Computed values

vanadium monosulfide (Cmcm), S/V site exchange, charge: 0 by DFT (r2SCAN) (remark: ends as another defect, in which an exchanged atom lies far from the site that it was given) => energy to exchange two nearby atoms 9.19 eV
(11-20) silicon carbide surface (P3m1), top layer SiC, then SiC, from the bulk band edges by DFT (r2SCAN) => electron affinity 3.97 eV [expt.: SiC (4H, P63mc): electron affinity = 3.6 eV (300 K)]
ScAlO3 perovskite (Pnma), N on O's site, site 8d at 0.19 0.56 0.69 by r²SCAN with HSE06 band edges (remark: further charges may be stable) => transition level above valence band (+3/+1) 1.17 eV, transition level below conduction band (+3/+1) 5.41 eV, transition level above valence band (+1/0) 1.44 eV, transition level below conduction band (+1/0) 5.13 eV, transition level above valence band (0/-1) 2.22 eV, transition level below conduction band (0/-1) 4.35 eV
GeO6Se2 (Pa-3), Ga_Ge by hybrid DFT (HSE06) => transition level above valence band (+1/-1) 0.77 eV, transition level below conduction band (+1/-1) 4.32 eV
CdZn3Se4 (P-4m2), neutral Zn vacancy, site 2f at 0.5 0.5 0.26, Zn-rich by r²SCAN+rVV10 => formation energy 3.67 eV
lithium hexachloroniobate (R-3), V_Cl by DD-RSH-CAM (remark: further charges may be stable; The perfect crystal gains by a distortion that a defect or a carrier set off in another calculation, so it is probably unstable at 0 K, and these numbers are for the undistorted form) => transition level above valence band (+1/0) 3.03 eV, transition level below conduction band (+1/0) 1.23 eV
(11-20) As3MnS6Tl surface (P31c), top layer S, then As, S, S (out of AsS), As and TlMnS and, on the other side, top layer S, then As (out of AsS) and S by DFT (r2SCAN) => mean surface energy 0.14 J/m², filled surface states above valence top 0.44 eV, mean tensile surface stress averaged over directions 0.1 N/m
silicon, Zn_Si–C_i center by hybrid DFT (HSE06) (remark: Zn_Si–C_i(+1) can rearrange into a lower defect; Zn_Si–C_i(+1) has rearranged away from the named sites; the host may rearrange around Zn_Si–C_i(+1); Zn_Si–C_i can rearrange into a lower defect) => binding energy (positive if they attract) (Fermi level at the valence band's top) 1.76 eV
Sc6InS4 (Cmcm), (130) surface, ending in half a plane of In over Sc by DFT (r2SCAN) => tensile surface stress averaged over directions 1.5 N/m
CaSi(BO3)2 (R-3), interstitial O, in the growth that favours it most by r²SCAN with HSE06 band edges => formation energy with Fermi level at valence band top (charge +2) 1.82 eV, formation energy with Fermi level at valence band top (charge +1) 2.42 eV, formation energy with Fermi level at valence band top (charge 0) 3.25 eV, formation energy with Fermi level at valence band top (charge -1) 6.70 eV, formation energy with Fermi level at valence band top (charge -2) 10.67 eV
cinnabar (mercuric sulfide), F_S by DD-RSH-CAM => transition level above valence band (+1/-1) 1.68 eV, transition level below conduction band (+1/-1) 0.63 eV
(100) GeNbNi surface (Pnma), top layer Ni, then Ge and, on the other side, top layer Nb, then Nb by DFT (r2SCAN) => mean surface energy 2.44 J/m², mean tensile surface stress averaged over directions 2.7 N/m
AmSI (R-3m) by hybrid DFT (HSE06) => calculated layer band gap 1.80 eV
(110) Cd2MgS3 surface (Cmc2_1), top layer MgCdS2, then Cd2S2, from the bulk band edges by hybrid DFT (HSE06) => ionization potential 6.87 eV
(110) AuPt2Zn4 surface (Cmmm), top layer half a plane of Zn, then Zn and Pt by DFT (r2SCAN) => surface energy 1.30 J/m2
(100) FO3SeY surface (P2_1/m), top layer F, then Se, from the bulk band edges by DFT (r2SCAN) => ionization potential 7.85 eV
IGZO (P2/m), V_O–H_i center, an ordered alloy by PBE0 (remark: v_O–H_i(+3) may not be converged) => transition level above valence band (+3/+1) 2.22 eV
(111) Al4ScY surface (F-43m), top layer Y, then Al by DFT (r2SCAN) => work function 3.07 eV
corundum (aluminum oxide), C_Al–Hf_Al center by hybrid DFT (HSE06) (remark: C_Al–Hf_Al(0) has rearranged away from the named sites) => transition level above valence band (+2/0) 4.26 eV, transition level below conduction band (+2/0) 3.85 eV
(10-1) Cu2FO4P surface (C2/c), top layer O, then O and Cu by DFT (r2SCAN) => calculated gap at face 0.89 eV
(10-12) ordered Ba0.5Sr0.5AgP surface (P-3m1), top layer P, then Ag by r²SCAN+rVV10 => outer atoms move out from slab middle (P) -0.23 Å
(100) chromium pentafluoride surface (Pbcm), top layer F, then F and Cr, from the bulk band edges by r²SCAN+U+rVV10 => ionization potential 9.29 eV
Au2BaO4 (I4_1/a), Ni_Ba by r²SCAN with HSE06 band edges (remark: further charges may be stable) => unpaired electrons (charge 0) 2, unpaired electrons (charge -1) 1
(001) CoCrP surface (Pnma), top layer Cr, then P and, on the other side, top layer Cr, then P, Co, Co and P by DFT (r2SCAN) => mean surface energy 1.98 J/m², mean tensile surface stress averaged over directions 0.4 N/m